| Crystal | Case | Functional | Remark | log10 uptake rate on W(110) minus log10 uptake rate on Si3N4 at 150 °C | log10 uptake rate on W(110) minus log10 uptake rate on Si3N4 at 250 °C | log10 uptake rate on W(110) minus log10 uptake rate on Si3N4 at 350 °C |
|---|---|---|---|---|---|---|
| bare W(110) versus amorphous Si3N4 with 4.3 NH2 and 4.3 NH per nm² | initial uptake of bis(ethylbenzene)molybdenum after the inhibitor (dimethylamino)trimethylsilane (100 Pa; a full layer wherever it stays), precursor gas at 10 Pa | transition-state theory on r²SCAN+rVV10 (no better than guessing on published processes) | this method missed its lab check on sticking probabilities; first steps on ideal surfaces, not a film's selectivity; one patch of a glass that a learned potential made; the slab has a lower form; this approach missed its lab check on selectivity; uptake on Si3N4 is rough; uptake on W(110) is rough | 10.0 | 8.1 | 6.8 |